Calculations on a bilayer of WSiGeN4 (N-Si-N-W-N-Ge-N from the bottom) on WSi2N4 in AbBcBbA CbBaBbC stacking (sites lettered from the bottom, anions in capitals, strained to a common lattice) with HSE06-D3(BJ) on r²SCAN+rVV10 geometries (remark: not checked against measurements; sensitive to the layer spacing, which this method didn't relax) yield an E_rel (reference: AbBcBbA BaAcAaB stacking) of 67.85 meV per unit cell.
Calculations on a bilayer of MoSiGeN4 (N-Si-N-Mo-N-Ge-N from the bottom) in AbBcBbA CbBaBbC stacking (stacking order: bottom → top, anions: uppercase) with r²SCAN+rVV10 (remark: not checked against measurements) yield an E_rel (reference: AbBcBbA BaAcAaB stacking) of 43.55 meV per unit cell, a potential step (top vacuum minus bottom vacuum) of -1035.9 mV and an areal density of electrons transferred from the bottom to the top layer of -0.55 ×10¹² cm⁻².
Calculations on an antiparallel bilayer of MoGe2N4 in AbBcBbA CbBaBbC stacking (stacking order: bottom → top, anions: uppercase) with rev-vdW-DF2 (remark: not checked against measurements) yield an E_rel (reference: AbBcBbA BaAcAaB stacking) of 38.92 meV per unit cell, an interlayer gap Δz between the interfacial atomic planes of 3.007 angstrom, a frequency of the shearing vibration between rigid layers of 9.4 cm⁻¹ and a rigid-layer LBM frequency of 24.6 cm⁻¹.